Formula & Symmetry & System & Theory & Remark & Result \\
\hline
potassium hexachloroniobate(IV) & P-3m1 & (0001) facet, 11.3 Å film & DFT (LDA) & - & computed VBM–CBM gap 0.0 eV \\
Pb4 S3 Te1 & Pm & neutral tellurium on the sulfur site ($\mathrm{Te_{S}}$) (site 1 of 3), 32-atom cell, from the pure elements & MACE-MPA-0 (machine-learned potential) & doubtful: it includes the strain energy of another functional's geometry & energy of formation 0.4 eV \\
Al1 Cl1 Hg1 S1 & P3m1 & (11-20) facet, 3.6 Å film & DFT-HSE06 & - & valence band maximum below the vacuum level 5.8 eV \\
Al9 Ba1 Fe2 & P6/mmm & substitutional manganese impurity at the iron site ($\mathrm{Mn_{Fe}}$), 1 in 4 & DFT (LDA) & doubtful & ΔE$_{sub}$ 0.9 eV \\
Al1 Ga2 Ir3 & P4/mmm & substitutional silicon impurity at the gallium site ($\mathrm{Si_{Ga}}$), 1 in 8 & DFT-r2SCAN & - & ΔE$_{sub}$ 0.2 eV \\
Hf4FeZn3 & P4/mmm & neutral Fe-on-Hf antisite (8-fold site), 32-atom cell & DFT-PBEsol & doubtful & DOS near E$_F$ (about ±0.4 eV) 0.623 states/eV per atom; total spin moment m$_s$ of the cell 5.128 μB; highest spin moment of any atom 2.694 μB \\
In5 S1 Se2 Te2 & R3m & - & DFT-r2SCAN & - & C$_{33}$ 34.55 GPa; C$_{44}$ 12.60 GPa; Hill-averaged Poisson ratio 0.349; polycrystalline longitudinal sound velocity 2.956 km/s; transverse elastic wave velocity in the polycrystal 1.422 km/s; Debye temperature from elastic constants 158.8 K \\
Ca3 Ge2 In3 Pd1 & P-62m & (10-10) facet, 6.3 Å film & DFT-r2SCAN & - & DOS near E$_F$ (about ±0.2 eV) 0.824 states/eV per atom \\
Cd2 Mg3 O8 Zn3 & Cm & neutral vacant zinc site ($\mathrm{Va_{Zn}}$) (site 3 of 3), 32-atom cell & RS-DDH & - & computed occupied-unoccupied gap 1.794 eV; total spin moment m$_s$ of the cell 2 μB; highest spin moment of any atom 0.629 μB \\
PdNi2Sn & P4/mmm & - & vdW-DF3-opt1 & - & DOS near E$_F$ (about ±0.4 eV) 0.774 states/eV per atom \\
Ba1 Ge1 Pd1 Si2 & I4mm & - & DFT (LDA) & - & DOS near E$_F$ (about ±0.2 eV) 0.362 states/eV per atom \\
As1 Bi3 Cl4 Te4 & Cm & - & HSE06+D3 & - & ΔH$_{mix}$ relative to TeAsCl (P63mc) and TeBiCl (P63mc) 6.223 meV/atom \\
Fe1 Pt3 V2 & - & (010) surface slab, about 11 Å thick ({110} on the underlying tetragonal axes), with Ni for the outermost Pt & DFT-PBEsol & doubtful & work function φ 4.2 eV \\
Hf1 Pt1 Se3 Te1 & Cm & 2D sheet, 1 layer & r²SCAN+D3(BJ) & doubtful & E$_{vac}$ − E$_{CBM}$ 4.7 eV \\
HfCoAl2 & Cmcm & (001) surface, 6.6 Å film & DFT-r2SCAN & - & DOS near E$_F$ (about ±0.2 eV) 0.648 states/eV per atom \\
Ag1 F6 Rb1 Si1 & P312 & neutral fluorine interstitial ($\mathrm{F_{i}}$), 27-atom cell & DFT-PBEsol & - & computed largest eigenvalue gap in the neighborhood of the Fermi level 3.408 eV; computed occupied-unoccupied gap 0.145 eV \\